* Al diffusion along the coincidence interface of Ru(0001) with Ta-terminated WC-type TaN(0001), 16:13 supercell match, relative rotation 13.9°, with the strain (2.2% and 2.2%) applied to TaN: RPBE (remark: the same calculation in r2SCAN missed its lab check; an idealized interface) migration energy of the substitutional aluminum–ruthenium vacancy complex along [2-1-10] 2.19 eV, migration energy of the substitutional aluminum–ruthenium vacancy complex along [01-10] 2.19 eV
* wurtzite AlN [P6_3mc], Ga-Mg pair (Ga_Al–Mg_Al), charge 0, spin 1/2, about Cs symmetry, nucleus: Ga with 4 N at 1.92 to 1.96 Å, part of the defect, 1.96 Å from the atom with the most spin: DD-PBE0 on HSE06 geometries (remark: the isotropic part lacks core polarization) isotropic hf interaction constant a of ⁶⁹Ga -94.7 MHz, ⁶⁹Ga anisotropic hyperfine parameter b (A∥ = a + 2b) 2.37 MHz
* HfF4(100), ligand transfer F* + AlCl(CH3)2 → CH3* + AlFCl(CH3), which hands CH3 to a top Hf atom (originally bonded to 6 F; already with 2 CH3 in place of as many F), 1.52 nm² cell: rev-vdW-DF2//r2SCAN+rVV10 (remark: r2SCAN+rVV10 missed its lab check on barriers; a lower path may exist; other bonds change too; the barrier may be largely the molecule's release from another site) transition-state energy relative to the adsorbed products 1.13 eV
* α-Al2O3, Si-Zn pair (Si_Al–Zn_Al), most favourable atomic arrangement for each defect charge: HSE06 (remark: the pair may not be bound; not checked against measurements) minimum principal component of the elastic dipole tensor, charge state -2, Fermi level at the valence band maximum (positive for expansion) 9.1 eV, intermediate principal value of the elastic dipole tensor (positive = expansive) for charge state -2, Fermi level at the VBM 31.0 eV, most positive principal value of the elastic dipole tensor for charge state -2, Fermi level pinned at the VBM (positive for an expansive defect) 34.5 eV
* amorphous Ga-Zn oxide (Ga:Zn = 1:2), O atom (bonded to 1 Ga and 2 Zn; 2.47 Å from the defect) at interstitial H (charge -1; as H on metal; nearest metals Zn at 1.6 Å, Zn at 1.7 Å, Zn at 2.0 Å, Zn at 2.7 Å and Zn at 3.4 Å): r2SCAN (remark: not checked against measurements; a learned potential made the glass; usually not the lowest form at this charge; without the cell's charged background, about 0.2 eV higher per unit of positive charge; with the core hole its sign may differ) initial-state oxygen 1s core-electron binding energy minus its mean value in the film without defects -0.70 eV, O 1s binding energy shift without final-state effects, relative to the same atom in the absence of the defect -0.30 eV
* grain boundary diffusion of H along the Σ5 (210)[001] symmetric tilt grain boundary in fcc Ir: RPBE (remark: the same calculation in r2SCAN missed its lab check) relative energy of substitutional H, referenced to the most stable H state there 0.86 eV, energy of the H interstitial relative to the lowest-energy H configuration there 0.00 eV
* the reaction Hf(cyclo[C(CH2)CHCHCHCH])(CH3O)(MeCp)(CH3)* → Hf(CH3O)(MeCp)(CH3)* + cyclo[C(CH2)CHCHCHCH]* on Hf/N-terminated HfN(100): r2SCAN+rVV10//rev-vdW-DF2 (remark: the same calculation in rev-vdW-DF2 missed its lab check; an adsorbate's ring lies on the surface, and has nearly left its metal; the saddle has no imaginary mode on a rigid slab) barrier height from the adsorbed reactant to the transition state 0.46 eV
* amorphous In-Ga oxide (In:Ga = 3:1), O atom (bonded to 2 In and 1 Ga at 1.86 to 2.24 Å), defect-free, quenched sample 5: HSE06 on r2SCAN geometries (remark: such values missed their lab check; a learned potential made the glass; the sign means little, as η is near 1) oxygen-17 quadrupolar coupling C_Q 4.60 MHz
* a regular Si-Si bond with added H near the interface of SiO2 on Si0.5Ge0.5(001) strained to Si, 1.6 Å into the Si0.5Ge0.5 from interface 1: r2SCAN (remark: one site in one model; its depth differs with its charge; not checked against measurements) energy change upon passivation, with atoms supplied by or released as H2 molecules and the Fermi energy at the center of the Si0.5Ge0.5 bandgap (negative when exothermic) 1.12 eV
* hexagonal La2O3 [P-3m1], substitutional Zn on the La site, charge +2, spin 3/2, about C3v symmetry, nucleus: La with 7 O at 2.34 to 2.76 Å, 2.75 Å from the atom with the most spin, mean of 3 alike: HSE06 (remark: a lower, rearranged state exists; the ground state is unsure) site spin magnetisation (Voronoi-cell integration) -0.010 electrons, local p-channel spin population (PAW-sphere projection) -0.002 electrons, atomic d spin population ρd (PAW sphere) -0.004 electrons, f-electron spin density integrated over the atomic PAW sphere -0.001 electrons
* stibnite Sb2S3 [Pnma], Mo on Sb's site, on the 4c site with 5 S neighbours at a mean 2.70 Å, with the pure elements as reservoirs: HSE06 (remark: a hybrid suits this metal reservoir poorly; not checked against measurements) formation energy at the VBM for charge state -2 2.57 eV
* MgO [Fm-3m], Al on Mg's site next to B on Mg's site, charge +2, Cs symmetry, atom: the defect's B, with 3 O and 3 Mg as neighbours: r2SCAN highest single-atom vibrational wavenumber with all other atoms frozen 1017 1/cm, middle principal Einstein frequency of the atom with the rest of the lattice held fixed 1008 1/cm, ν̃_E (softest axis, all other atoms fixed) 650 1/cm